Computed values

DFT-PBEsol gives LaMn2Ge2(101) surface [I4/mmm] (7.5 Å thick layer) a surface energy of 1.61 J/m².
DFT-PBEsol predicts that 211 MAX phase Ti2AlC(11-20) surface (7.6 Å thick layer) has a surface energy of 2.68 J/m².
DFT-PBEsol predicts that cobalt monoboride(010) surface [Cmcm] (14.3 Å thick layer) has a surface energy of 2.90 J/m².
PET-OMat-S (machine-learned potential) gives PtAg3(111) surface [Pm-3m] (6.9 Å thick layer) a surface energy of 0.94 J/m².
PET-OMat-S (machine-learned potential) predicts that LaIrP(110) surface [I41md] (5.8 Å thick layer) has a surface energy of 1.03 J/m².
BLYP gives lutetium monosulfide(10-10) surface [P63/mmc] (15.7 Å thick layer) (remark: doubtful: it includes the strain energy of another functional's geometry) a surface energy of 0.62 J/m².
DFT-PBE gives ordered Ta0.5Nb0.5N(11-20) surface [P-6m2] (7.3 Å thick layer) (remark: doubtful: it includes the strain energy of another functional's geometry) a surface energy of 3.07 J/m².
DFT-PBE gives the (001) surface of rutile VO2 [P42/mnm] (5.7 Å film) a surface energy of 0.97 J/m².
PET-OMat-S (machine-learned potential) gives indium nitride(110) surface [F-43m] (10.7 Å thick layer) a surface energy of 1.31 J/m².
DFT-PBEsol predicts that the (101) surface of NaInTe2 [I4/mcm] (5.4 Å film) has a surface energy of 0.21 J/m².
DFT-r2SCAN gives Ti2CuAl3(010) surface [Cm] (5.8 Å thick layer) (remark: doubtful: it includes the strain energy of another functional's geometry) a surface energy of 1.91 J/m².
MACE-MPA-0 (machine-learned potential) gives ferroelectric lithium tantalate(11-20) surface (7.8 Å thick layer) a surface energy of 1.22 J/m².
rVV10 gives the (001) surface of NiSi [Pmmn] (4.7 Å film) (remark: doubtful: it includes the strain energy of another functional's geometry) a surface energy of 1.63 J/m².
DFT-PBE gives the (001) surface of Ti3Te4 [C2/m] (18.6 Å film) a surface energy of 0.91 J/m².
MEAM (force field) predicts that the (11-20) surface of Ni2Cu [P-3m1] (6.3 Å film) has a surface energy of 1.78 J/m².
DFT (LDA) gives O3-LiMoO2(11-20) surface (8.3 Å thick layer) (remark: doubtful: it includes the strain energy of another functional's geometry) a surface energy of 2.21 J/m².